## surface step TiF4* + H* → TiF3* + HF* on Si-terminated C54-TiSi2(111) with 17.6 H per nm² already adsorbed, surface cell area 1.36 nm²
optB88-vdW//rev-vdW-DF2 results
remark: the same calculation in rev-vdW-DF2 missed its lab check on clean surfaces' barriers; the surface itself rearranges; the layer has a lower arrangement that the search missed; the barrier may be too high, as the path starts above the reactants' lowest state; the layer rearranges into a higher form than its reference, and a lower one may exist; the search may have missed a lower arrangement of the layer; may include a further rebuilding of the surface; a lower path, on which other bonds change too, may exist; the barrier may be too low, as DFT didn't follow the whole path
activation barrier from the separately adsorbed reactants: 2.94 eV